First-principles data

interstitial H in amorphous InGaZnO4 of low density (5.53 g/cm³), 168-atom sample no. 4; r2SCAN + transition-state theory (remark: a learned potential made the glass; the activation energy is too high, to judge by measurements; corrected for the glass's own relaxation); log10 of the defect's diffusivity in cm²/s (at 100 °C, Fermi level at the conduction band minimum, with trapping at charge -1) -19.5; log10 of the defect's diffusivity in cm²/s (at 200 °C, Fermi level at the conduction band minimum, with trapping at charge -1) -15.7; log10 of the defect's diffusivity in cm²/s (at 300 °C, Fermi level at the conduction band minimum, with trapping at charge -1) -13.3; log10 of the defect's diffusivity in cm²/s (at 400 °C, Fermi level at the conduction band minimum, with trapping at charge -1) -11.5